LAK on r²SCAN geometries predicts that an O atom (bonded to 4 Ga; 3.24 Å from the defect) at interstitial H (charge -1; as H on metal; nearest metals Ga at 1.5 Å, In at 2.3 Å, Ga at 3.2 Å, In at 3.3 Å and Ga at 3.3 Å) in a-InGaO (In:Ga = 1:1) (remark: such values missed their lab check; a learned potential made the glass; usually not the lowest form at this charge) has a nuclear quadrupole coupling constant C_Q of ¹⁷O of 3.94 MHz.